CuAgHgSnTe4 (space group C2, monoclinic) by OFR2 → mixing energy relative to Cu2HgSnTe4 and Ag2HgSnTe4 in the I-42m structure -2.597 meV atom⁻¹